{"formula": "orthorhombic La₂AgMg", "sg": "Amm2", "xc": "MS-PBEl", "ΔHf [eV atom⁻¹]": -0.1}
{"formula": "orthorhombic TaAl₂", "sg": "Cmmm", "xc": "HSE06", "remark": "without LO-TO splitting", "top zone-centre optical mode [cm^-1]": 381}
{"formula": "orthorhombic Cu₂PtAl₃", "sg": "Cmmm", "xc": "PET-OMat-S (machine-learned potential)", "isotropic shear modulus μ (Hill approximation) [GPa]": 39.68, "Young's modulus (Voigt–Reuss–Hill average) [GPa]": 108.2, "Hill-averaged Poisson ratio": 0.364, "polycrystalline P-wave velocity [km/s]": 4.808, "transverse elastic wave velocity in the polycrystal [km/s]": 2.224, "Debye temperature from elastic constants [K]": 310.2}
{"formula": "monoclinic FrCsIn₂S₄", "sg": "C2", "xc": "vdW-DF-cx", "average electron effective mass [m_0]": 0.32}
{"formula": "Ir4In4AlB", "sg": "C2/m", "xc": "BEEF-vdW", "DOS within ~0.2 eV of EF [states/eV per atom]": 0.362}
{"formula": "monoclinic Sr₂Ca₄TeSe₅", "sg": "C2/m", "xc": "PBEsol", "remark": "doubtful: it relaxed to a cell whose proportions differ from the given one's by over 8%", "average electron effective mass [m_0]": 0.37}
{"formula": "trigonal TaVN", "sg": "P-3m1", "xc": "LAK", "ΔHf [eV atom⁻¹]": -0.9}
{"formula": "rhombohedral MgCaSe₂", "sg": "R3m", "xc": "PBEsol", "remark": "without LO-TO splitting", "top zone-centre optical mode [cm^-1]": 284}
{"formula": "rhombohedral La₂Au", "sg": "R-3m", "xc": "PBEsol", "ρ0 × λ (∥ c) [10⁻¹⁶ Ω m²]": 11.29}
{"formula": "cubic MgZrIrCo", "sg": "F-43m", "xc": "LDA", "remark": "doubtful: it includes the strain energy of another functional's geometry", "ΔHf [eV atom⁻¹]": -0.5}
{"formula": "NaInZrF6", "sg": "P312", "xc": "HSE06", "computed electronic band gap [eV]": 5.6}
{"formula": "cubic PbSi₇C₈", "sg": "F-43m", "xc": "GFN1-xTB (tight binding)", "hole effective mass mh* harmonically averaged over directions [m_0]": 0.904, "isotropic shear modulus μ (Hill approximation) [GPa]": 121.5, "Young's modulus (Voigt–Reuss–Hill average) [GPa]": 300.9, "elastic stiffness constant C11 [GPa]": 303.5, "elastic stiffness constant C12 [GPa]": 135.6}
{"formula": "monoclinic YGe", "sg": "P2₁/m", "xc": "SevenNet-0 (machine-learned potential)", "cell volume per atom [A^3/atom]": 23}
{"formula": "orthorhombic ordered Si₀.₇₅Ge₀.₂₅O₂", "sg": "Pmmm", "xc": "PBEsol+U", "cell volume per atom [A^3/atom]": 8}
{"formula": "trigonal NaAgLiRhH₆", "sg": "P3m1", "xc": "PBEsol", "average electron effective mass [m_0]": 0.54}
{"formula": "monoclinic Mg₂Rh", "sg": "C2/c", "xc": "HISS", "remark": "without LO-TO splitting", "top zone-centre optical mode [cm^-1]": 385}